Calculated properties

HSE06@PBE run on pyrochlore Bi2O7Sn2 (space group Fd-3m, no. 227), (001)-plane biaxial strain: +4.5% finished: calculated minimum direct energy gap = 3.727 eV